DFT results

r²SCAN+rVV10 predicts that the band of the symmetric C-H stretch of CH3 bonded to N (6 modes per cell) at the reacting site after the step Al-O-H* + Hf(NMe2)4 → Al-O-Hf(NMe2)3* + HNMe2 (earlier: AlMe3 monomer binds at O-H and loses Me as CH4, then H2O replaces the grafted group's Me with OH, releasing CH4 (twice)) on OH-terminated α-cristobalite SiO2(101) with 4.9 single Si-OH groups per nm² (cell area 1.6 nm²) (remark: the product may have lower forms) has an average interatomic distance in the bonds that stretch of 1.100 Å and a Cartesian harmonic force constant k coupling the two atoms along their bond of 27.7 eV/Å².